| Formula | System | Functional | Remark | Result |
|---|---|---|---|---|
| bare Mo(110) slab | Cl atom (in Cl3Ta; bonded to Ta, and to 2 Mo of the surface) of reacted TaCl5 (split into Cl3Ta (on Mo) and 2 × Cl (on Mo)), coverage = 0.89/nm2 | r²SCAN+rVV10 | other products may be lower | Cl–Ta bond length 2.47 Å; shortest Cl(adsorbate)–Mo(surface) bond length 2.62 Å; Cl-Mo bond length to surface (max) 2.68 Å; height h above the top non-H atom of the adsorbate-free slab 2.3 Å |
| α-Al$_{2}$O$_{3}$ (0001) (hydroxylated, bridging OH: 15.3 nm⁻²) | Cl atom (in Cl4Ta; bonded to Ta; accepting an H bond from O; one of 4 alike) of the adsorbed product of the step O-H* + TaCl5 → O-TaCl4* + HCl, coverage = 0.73/nm2 | r²SCAN+rVV10 | the product may have lower forms | Cl–Ta bond length 2.40 Å; H···A contact length of the accepted hydrogen bond (D = O) 2.45 Å; height h above the top non-H atom of the adsorbate-free slab 2.7 Å |
| structurally distorted (100)-oriented cubic TaN with a bare surface | Cl atom (bonded to Ta of the surface; one of 4 alike) of reacted SiCl4 (split into Si (on N) and 4 × Cl (on Ta)), coverage = 0.65/nm2 | r²SCAN+rVV10 | the thin slab distorts; the surface is metastable, as it has a lower form; other products may be lower | distance from adsorbate Cl to the bonded surface Ta atom 2.47 Å; height h above the top non-H atom of the adsorbate-free slab 1.9 Å |
| bare Ru(0001) slab | Cl atom (in Cl4Ta; bonded to Ta) of the adsorbed product of the step TaCl5 → TaCl4* + Cl*, coverage = 0.99/nm2 | r²SCAN+rVV10 | the product may have lower forms | Cl–Ta bond length 2.30 Å; height h above the top non-H atom of the adsorbate-free slab 3.6 Å |
| (101) face of alpha-cristobalite SiO$_{2}$ carrying 4.9 hydroxyls per square nanometre as single silanols | Cl atom (in Cl4Ta; bonded to Ta) of the adsorbed product of the step O-H* + TaCl5 → O-TaCl4* + HCl, coverage = 0.61/nm2 | r²SCAN+rVV10 | the product may have lower forms | Cl–Ta bond length 2.26 Å; height h above the top non-H atom of the adsorbate-free slab 2.7 Å |
| pristine CoSi$_{2}$(111) terminated by a complete Si–Co–Si triple layer | Cl atom (in Cl3Ta; bonded to Ta) of reacted TaCl5 (split into Cl3Ta (on Co and Si), Cl (on Si) and Cl (on Co and Si)), coverage = 0.91/nm2 | r²SCAN+rVV10 | other products may be lower | Cl–Ta bond length 2.31 Å; height h above the top non-H atom of the adsorbate-free slab 3.3 Å |
| pristine surface of amorphous InGaZnO$_{4}$ | Cl atom (bonded to Ta, and to Ga of the surface) of intact adsorbed TaCl5, coverage = 0.86/nm2 | r²SCAN+rVV10 | one small patch, and a learned potential made the glass; partly dissociated, with a bond stretched by over 18%; a bond of the surface opens | Cl–Ta bond length 2.76 Å; distance from adsorbate Cl to the bonded surface Ga atom 2.21 Å; height h above the top non-H atom of the adsorbate-free slab 0.7 Å |
| β-Si3N4(0001) with 6.0 NH2 and 6.0 NH per nm² | Cl atom (in Cl3H2NTa; bonded to Ta; one of 3 alike) of the adsorbed product of the step N-TaCl4* + NH3 → N-TaCl3(NH2)* + HCl (earlier: TaCl5 binds at N-H and loses Cl as HCl), coverage 0.67 per nm² | r²SCAN+rVV10 | the product may have lower forms | Cl–Ta bond length 2.38 Å; height h above the top non-H atom of the adsorbate-free slab 2.4 Å |
| bare Ir(111) | Cl atom (in Cl4Ta; bonded to Ta, and to Ir of the surface; one of 3 alike) of the adsorbed product of the step TaCl5 → TaCl4* + Cl*, coverage 0.98 per nm² | r²SCAN+rVV10 | the product may have lower forms | Cl–Ta bond length 2.42 Å; distance from adsorbate Cl to the bonded surface Ir atom 2.49 Å; height h above the top non-H atom of the adsorbate-free slab 2.6 Å |